Computed values

[r2SCAN+rVV10] InSn2Bi (I-42d, tetragonal), 119Sn Mössbauer spectrum: Sn isomer shift δ (vs. CaSnO3 or SnO2) = 2.24 mm/s, quadrupole splitting (QS) at the Sn site = 1.83 mm/s, electric field gradient Vzz at Sn = -20.9 ×10²¹ V/m², Sn-site field-gradient asymmetry parameter = 0.59
[r2SCAN+rVV10] CsSnSbI6 (P312), 119Sn Mössbauer spectrum: Sn isomer shift δ (vs. CaSnO3 or SnO2) = 4.08 mm/s, quadrupole splitting (QS) at the Sn site = 0.04 mm/s, electric field gradient Vzz at Sn = -0.54 ×10²¹ V/m², Sn-site field-gradient asymmetry parameter = 0.00